When TiCoAl$_2$ (#123) is calculated with r2SCAN meta-GGA, the largest sphere-integrated spin magnetic moment is 0.80 μB.

We ran r2SCAN+U on Rb$_2$LiFeF$_6$ (#225) and found that its largest sphere-integrated spin magnetic moment is 4.09 μB.

We ran r2SCAN+U on Rb$_3$Li$_2$PuBr$_9$ (#164) and found that its largest sphere-integrated spin magnetic moment is 4.03 μB.

When Mg7TiH16 (Fm-3m) is calculated with r2SCAN meta-GGA, the largest sphere-integrated spin magnetic moment is 0.82 μB.

When FeF$_4$ (iron tetrafluoride) (#14) is calculated with r2SCAN+U+rVV10, the largest sphere-integrated spin magnetic moment is 3.18 μB and the energy by which the best altermagnetic configuration is favored over the best non-altermagnetic one is -0.7 meV per magnetic atom.

When NiAu$_2$F$_8$ (#14) is calculated with r2SCAN+U, the largest sphere-integrated spin magnetic moment is 1.74 μB, the splitting between spin-up and spin-down bands averaged over the top 1 eV of filled states is 0.014 eV, the avg. spin splitting (CBM to CBM + 1 eV) is 0.013 eV and the energy by which the best altermagnetic configuration is favored over the best non-altermagnetic one is 0.1 meV per magnetic atom.

We ran r2SCAN meta-GGA on TiFe$_6$P$_4$ (#187) and found that its largest sphere-integrated spin magnetic moment is 2.12 μB.

When Sc2CrC2 (C2/m) is calculated with r2SCAN meta-GGA, the largest sphere-integrated spin magnetic moment is 1.07 μB.

We ran r2SCAN meta-GGA on Hf$_2$FeIr$_2$CuGa$_2$ (#115) and found that its largest sphere-integrated spin magnetic moment is 2.30 μB.

When TlCoCl$_3$ (thallium cobalt trichloride) (#194) is calculated with r2SCAN+U, the largest sphere-integrated spin magnetic moment is 2.66 μB and the energy by which the best altermagnetic configuration is favored over the best non-altermagnetic one is -0.4 meV per magnetic atom.

We ran r2SCAN meta-GGA on ScVCu$_4$Al$_2$ (#123) and found that its largest sphere-integrated spin magnetic moment is 1.84 μB.

We ran r2SCAN+U on MgFeF4 (Cmmm) and found that its largest sphere-integrated spin magnetic moment is 3.48 μB.

We ran r2SCAN meta-GGA on ScZr$_2$Fe (#62) and found that its largest sphere-integrated spin magnetic moment is 1.48 μB and its energy by which the best altermagnetic configuration is favored over the best non-altermagnetic one is -9.3 meV per magnetic atom.

We ran r2SCAN+rVV10 on NiTi4Te8 (C2/m) and found that its largest sphere-integrated spin magnetic moment is 0.40 μB.

We ran r2SCAN meta-GGA on Sr2ZrNbO6 (P4/mmm) and found that its largest sphere-integrated spin magnetic moment is 0.27 μB.

When YFeAl$_4$ (#11) is calculated with r2SCAN meta-GGA, the largest sphere-integrated spin magnetic moment is 1.86 μB.

We ran r2SCAN meta-GGA on Zr$_2$FeRh (#123) and found that its largest sphere-integrated spin magnetic moment is 1.88 μB.

We ran r2SCAN meta-GGA on MnRh$_6$Cu (#123) and found that its largest sphere-integrated spin magnetic moment is 3.65 μB.

When MnSn$_5$Se$_6$ (#12) is calculated with r2SCAN+rVV10, the largest sphere-integrated spin magnetic moment is 4.42 μB.

We ran r2SCAN meta-GGA on Mn$_3$Ni$_2$RhP$_3$ (#38) and found that its largest sphere-integrated spin magnetic moment is 3.61 μB.

When Zr$_3$Fe$_5$P$_4$ (#6) is calculated with r2SCAN meta-GGA, the largest sphere-integrated spin magnetic moment is 2.88 μB.

We ran r2SCAN meta-GGA on Sc$_8$InGa$_2$ (#71) and found that its largest sphere-integrated spin magnetic moment is 0.56 μB.

When Cr$_5$Rh$_6$Al (#71) is calculated with r2SCAN meta-GGA, the largest sphere-integrated spin magnetic moment is 2.91 μB.

We ran r2SCAN meta-GGA on CrPt$_2$Zn (#139) and found that its largest sphere-integrated spin magnetic moment is 3.10 μB.